ordered CuIn0.5Al0.5Se2 (I-4)
functional: r²SCAN+rVV10
max. principal κ_L (300 K, BTE, r2SCAN): 5.53 W/(m·K)

BaIn4Se7 (Pmn21)
functional: r²SCAN+rVV10
max. principal κ_L (300 K, BTE, r2SCAN): 0.47 W/(m·K)

GeMgO6Pr2 (R-3)
functional: r2SCAN
max. principal κ_L (300 K, BTE, r2SCAN): 3.27 W/(m·K)

AlAs3Ca3 (Pnma)
functional: r2SCAN
max. principal κ_L (300 K, BTE, r2SCAN): 3.71 W/(m·K)

AlBCaO4 (Ccc2)
functional: r2SCAN
max. principal κ_L (300 K, BTE, r2SCAN): 4.59 W/(m·K)

orthorhombic lanthanum borate
functional: r2SCAN
max. principal κ_L (300 K, BTE, r2SCAN): 4.11 W/(m·K)

BaO5Zr2 (C2/m)
functional: r2SCAN
max. principal κ_L (300 K, BTE, r2SCAN): 2.36 W/(m·K)

AsNSr2Zn (P21/m), temperature: 300
functional: r2SCAN
max. principal κ_L (300 K, BTE, r2SCAN): 5.21 W/(m·K)
average LTC at 300 K excluding isotope scattering, from r2SCAN Boltzmann transport calculations: 3.80 W/(m·K)
four-phonon scattering fraction for heat-carrying modes at 300 K from the Boltzmann transport equation with r2SCAN: 7.8 %
r2SCAN BTE mean free path Λ_50 at 50% thermal conductivity accumulation at 300 K: 25.1 nm
lattice thermal conductivity κ_a at 300 K from r2SCAN BTE calculations: 3.27 W/(m·K)
κ_ph(300 K) parallel to b from the Peierls–Boltzmann equation at the r²SCAN level: 5.21 W/(m·K)

orthorhombic calcium hafnate
functional: r2SCAN
max. principal κ_L (300 K, BTE, r2SCAN): 5.24 W/(m·K)
increase in κ_L from natural abundance to isotopically pure at 300 K in r2SCAN: 0.7 %

BaY2O4 (Pnma)
functional: r2SCAN
max. principal κ_L (300 K, BTE, r2SCAN): 8.65 W/(m·K)

Cu2Se3SiTeZn (P1), temperature: 300
functional: r²SCAN+rVV10
max. principal κ_L (300 K, BTE, r2SCAN): 5.24 W/(m·K)
average LTC at 300 K excluding isotope scattering, from r2SCAN Boltzmann transport calculations: 5.15 W/(m·K)
four-phonon scattering fraction for heat-carrying modes at 300 K from the Boltzmann transport equation with r2SCAN: 12.6 %
r2SCAN BTE mean free path Λ_50 at 50% thermal conductivity accumulation at 300 K: 128.0 nm
lattice thermal conductivity κ_a at 300 K from r2SCAN BTE calculations: 5.09 W/(m·K)
κ_ph(300 K) parallel to b from the Peierls–Boltzmann equation at the r²SCAN level: 5.09 W/(m·K)

dolomite-type barium titanium borate
functional: r2SCAN
max. principal κ_L (300 K, BTE, r2SCAN): 3.39 W/(m·K)

LiRhS2 (P-3m1)
functional: r2SCAN
max. principal κ_L (300 K, BTE, r2SCAN): 14.57 W/(m·K)

spinel O4Sc2Zn
functional: r²SCAN+rVV10
max. principal κ_L (300 K, BTE, r2SCAN): 16.73 W/(m·K)

BeCu2GeS4 (I-42m)
functional: r2SCAN
max. principal κ_L (300 K, BTE, r2SCAN): 9.55 W/(m·K)

BeO2Zn (Pna21), temperature: 300
functional: r2SCAN
max. principal κ_L (300 K, BTE, r2SCAN): 24.02 W/(m·K)
average LTC at 300 K excluding isotope scattering, from r2SCAN Boltzmann transport calculations: 24.01 W/(m·K)
four-phonon scattering fraction for heat-carrying modes at 300 K from the Boltzmann transport equation with r2SCAN: 4.2 %
r2SCAN BTE mean free path Λ_50 at 50% thermal conductivity accumulation at 300 K: 200.1 nm
lattice thermal conductivity κ_a at 300 K from r2SCAN BTE calculations: 20.73 W/(m·K)
κ_ph(300 K) parallel to b from the Peierls–Boltzmann equation at the r²SCAN level: 23.82 W/(m·K)

Hg2Se4Si (I-42m)
functional: r²SCAN+rVV10
max. principal κ_L (300 K, BTE, r2SCAN): 0.79 W/(m·K)

TiSn2O4 (P42/mbc), temperature: 300
functional: r2SCAN
max. principal κ_L (300 K, BTE, r2SCAN): 5.68 W/(m·K)
average LTC at 300 K excluding isotope scattering, from r2SCAN Boltzmann transport calculations: 3.38 W/(m·K)
four-phonon scattering fraction for heat-carrying modes at 300 K from the Boltzmann transport equation with r2SCAN: 12.9 %
r2SCAN BTE mean free path Λ_50 at 50% thermal conductivity accumulation at 300 K: 25.4 nm
lattice thermal conductivity κ_a at 300 K from r2SCAN BTE calculations: 2.19 W/(m·K)
κ_ph(300 K) parallel to b from the Peierls–Boltzmann equation at the r²SCAN level: 2.19 W/(m·K)

AsAuGe (C2)
functional: r²SCAN+rVV10
max. principal κ_L (300 K, BTE, r2SCAN): 25.35 W/(m·K)

rutile magnesium fluoride (P42/mnm)
functional: r2SCAN
max. principal κ_L (300 K, BTE, r2SCAN): 29.82 W/(m·K)

Rb2Pb2Pt2O7 (P-1)
functional: r2SCAN
max. principal κ_L (300 K, BTE, r2SCAN): 4.20 W/(m·K)

ZnBe2Se3 (Cc)
functional: r2SCAN
max. principal κ_L (300 K, BTE, r2SCAN): 20.37 W/(m·K)

MgGaON (Pca21)
functional: r2SCAN
max. principal κ_L (300 K, BTE, r2SCAN): 65.29 W/(m·K)

NaP2 (C2/m)
functional: r2SCAN
max. principal κ_L (300 K, BTE, r2SCAN): 6.97 W/(m·K)